MgCdIn2 (space group I4/mmm) | r2SCAN+rVV10 | density ρ: 6.67 g/cm³ | signed distance to the hull of all other phases (positive above): 28 meV/atom | cohesion energy: 2.16 eV/atom | DOS at the Fermi level: 0.38 per eV per atom
trigonal BaSrCu₁₂O₈ (space group P3₁21) | r2SCAN+U | density ρ: 5.47 g/cm³ | signed distance to the hull of all other phases (positive above): 57 meV/atom
Ba3Hf4Ta4O21 (space group Cmcm) | r²SCAN | density ρ: 7.97 g/cm³ | cohesion energy: 7.31 eV/atom
NiSiTe (space group Pbca) | r²SCAN | density ρ: 6.67 g/cm³ | signed distance to the hull of all other phases (positive above): 136 meV/atom | cohesion energy: 4.05 eV/atom | DOS at the Fermi level: 0.07 per eV per atom
monoclinic Cu₂GeTe₃ (space group Pm) | r2SCAN+rVV10 | density ρ: 6.25 g/cm³ | signed distance to the hull of all other phases (positive above): 82 meV/atom | cohesion energy: 3.34 eV/atom | DOS at the Fermi level: 0.34 per eV per atom [measured: Cu2GeTe3 (ZnS type): density = 6.11 g/cm³ (X-ray)]
CdI2-type GeS₂ | rev-vdW-DF2 | density ρ: 3.81 g/cm³ | signed distance to the hull of all other phases (positive above): 87 meV/atom [measured: GeS2 (orthorhombic, Fdd2): density = 2.94 g/cm³ (single crystal)]
monoclinic GeIr₂S₃ (space group P2₁) | r2SCAN+rVV10 | density ρ: 9.75 g/cm³ | signed distance to the hull of all other phases (positive above): 10 meV/atom | cohesion energy: 5.29 eV/atom | DOS at the Fermi level: 0.08 per eV per atom
tetragonal MgNiPdSb (space group P4/nmm) | r²SCAN | density ρ: 8.22 g/cm³ | signed distance to the hull of all other phases (positive above): 107 meV/atom | cohesion energy: 3.64 eV/atom | DOS at the Fermi level: 0.38 per eV per atom
orthorhombic IrOs₂Te₆ (space group Pbca) | r²SCAN | density ρ: 11.03 g/cm³ | signed distance to the hull of all other phases (positive above): 38 meV/atom | cohesion energy: 4.28 eV/atom | DOS at the Fermi level: 0.37 per eV per atom
trigonal Ti₂NbCN₂ (space group P3̄m1) | r²SCAN | density ρ: 6.28 g/cm³ | signed distance to the hull of all other phases (positive above): 22 meV/atom | cohesion energy: 6.99 eV/atom | DOS at the Fermi level: 0.31 per eV per atom
orthorhombic BaAuScTe₃ (space group Cmcm) | r²SCAN | density ρ: 6.87 g/cm³ | signed distance to the hull of all other phases (positive above): 29 meV/atom | cohesion energy: 4.02 eV/atom
Ba2LaAgHf4O12 (space group Pm) | r²SCAN | density ρ: 8.47 g/cm³ | signed distance to the hull of all other phases (positive above): 56 meV/atom | cohesion energy: 6.93 eV/atom
cubic TiTa₃C₄ (space group Pm3̄m) | r²SCAN | density ρ: 12.17 g/cm³ | signed distance to the hull of all other phases (positive above): 1 meV/atom | cohesion energy: 8.19 eV/atom | DOS at the Fermi level: 0.29 per eV per atom
Si6As8Se3 (space group P31m) | r2SCAN+D4 | density ρ: 3.93 g/cm³ | signed distance to the hull of all other phases (positive above): 120 meV/atom
GeBr4 (space group I-43m) | r2SCAN+rVV10 | density ρ: 3.32 g/cm³ | cohesion energy: 2.63 eV/atom
tetragonal YNi₄Zn₈ (space group I4/mmm) | r²SCAN | density ρ: 7.89 g/cm³ | signed distance to the hull of all other phases (positive above): 15 meV/atom | cohesion energy: 2.96 eV/atom | DOS at the Fermi level: 0.50 per eV per atom
trigonal Pd₅CuHg₃ (space group P3̄1m) | r²SCAN | density ρ: 13.52 g/cm³ | signed distance to the hull of all other phases (positive above): 20 meV/atom | cohesion energy: 3.04 eV/atom | DOS at the Fermi level: 0.40 per eV per atom
trigonal Na₂Sr₂N (space group P3̄m1) | r²SCAN | density ρ: 2.35 g/cm³ | signed distance to the hull of all other phases (positive above): 3 meV/atom | cohesion energy: 2.51 eV/atom | DOS at the Fermi level: 0.37 per eV per atom
tetragonal Sc₂O (space group I4₁/amd) | r²SCAN | density ρ: 3.77 g/cm³ | signed distance to the hull of all other phases (positive above): 1 meV/atom | DOS at the Fermi level: 0.51 per eV per atom
trigonal Ra₇BaPd₂Te₂ (space group P3̄m1) | r2SCAN+rVV10 | density ρ: 5.76 g/cm³ | signed distance to the hull of all other phases (positive above): 61 meV/atom | cohesion energy: 3.13 eV/atom | DOS at the Fermi level: 0.48 per eV per atom
monoclinic TlAuS (space group C2/m) | r²SCAN | density ρ: 8.62 g/cm³ | signed distance to the hull of all other phases (positive above): 25 meV/atom | cohesion energy: 3.14 eV/atom
orthorhombic Sc₃ZrC₃O (space group Pmmm) | r²SCAN | density ρ: 4.65 g/cm³ | signed distance to the hull of all other phases (positive above): 64 meV/atom | cohesion energy: 6.84 eV/atom | DOS at the Fermi level: 0.32 per eV per atom
Fe2MnGa (space group Fm-3m) | OFR2 | density ρ: 8.86 g/cm³ | DOS at the Fermi level: 0.30 per eV per atom
BaSrTi2O6 (space group R3m) | r2SCAN+rVV10 | density ρ: 5.61 g/cm³ | signed distance to the hull of all other phases (positive above): 9 meV/atom | cohesion energy: 6.61 eV/atom